According to PBEsol, a (110) film of NiAl (roughly 8 angstroms thick) has a density of states within about 0.2 eV of the Fermi level of 0.526 states/eV per atom.
At the LDA level, the (010) surface plane of TiSi [Cmmm] (8.2 Å slab) shows a density of states within about 0.2 eV of the Fermi level of 0.877 states/eV per atom.
According to vdW-DF-cx, Ni2B [I4/mcm] has a density of states within about 0.2 eV of the Fermi level of 0.612 states/eV per atom.
According to PBEsol, a (10-10) film of Ta2C (roughly 11 Å in thickness, outermost Ta sites occupied by Nb) has a density of states within about 0.2 eV of the Fermi level of 0.591 states/eV per atom.
According to r2SCAN, the (010) surface plane of NiCu2 [Immm] (3.5 Å slab) has a density of states within about 0.2 eV of the Fermi level of 0.956 states/eV per atom.
At the r2SCAN level, the (110) surface plane of Hf4NbC5 [I4/mmm] (6.9 Å slab) shows a density of states within about 0.2 eV of the Fermi level of 0.149 states/eV per atom.
According to PBE, the (111) surface of PdRu3 [Pm-3m] (17.5 Å film) has a density of states within about 0.2 eV of the Fermi level of 1.242 states/eV per atom.
According to PBEsol, the (010) surface plane of Ta2W2Mo [Fmm2] (9.1 Å slab) (remark: doubtful) has a density of states within about 0.2 eV of the Fermi level of 0.714 states/eV per atom.
At the r2SCAN level, the (110) surface plane of PtNi3 [C2/m] (8.8 Å slab) shows a density of states within about 0.2 eV of the Fermi level of 0.899 states/eV per atom, a spin polarisation near the Fermi level of -67.47 % and a largest spin moment on one atom of 0.999 μB.
According to PBEsol, YAuGe [P63mc] has a density of states within about 0.2 eV of the Fermi level of 0.248 states/eV per atom.
According to r2SCAN, the (11-20) surface plane of Hf2Ti2CN3 [R-3m] (6.3 Å slab) has a density of states within about 0.2 eV of the Fermi level of 0.450 states/eV per atom.
At the RPBE+D3 level, the (311) surface plane of Ag (12.5 Å slab) shows a density of states within about 0.2 eV of the Fermi level of 0.261 states/eV per atom.